{"formula": "bare (110) face of NiAl vs. amorphous SiO2 with 4.1 OH per nm²", "case": "initial uptake of tricarbonyl(trimethylenemethane)ruthenium with no inhibitor, 10 Pa precursor partial pressure", "xc": "transition-state theory on rev-vdW-DF2//r²SCAN+rVV10 (no better than guessing on published processes)", "remark": "this method missed its lab check on sticking probabilities; first steps on ideal surfaces, not a film's selectivity; one patch of a glass that a learned potential made; the limits are for a further step that takes 1 s or no time; the reference surface relaxed to a lower form; the slab has a lower form; this approach missed its lab check on selectivity; uptake on NiAl(110) may be too high", "lower bound of log10 of the NiAl(110)-to-SiO2 uptake-rate ratio at 250 °C": 6.9, "lower bound of log10 of the NiAl(110)-to-SiO2 uptake-rate ratio at 350 °C": 5.7, "upper estimate of the log10 relative uptake rate, NiAl (110) versus SiO2, at 250 °C": 10.3, "upper estimate of the log10 relative uptake rate, NiAl (110) versus SiO2, at 350 °C": 11.5}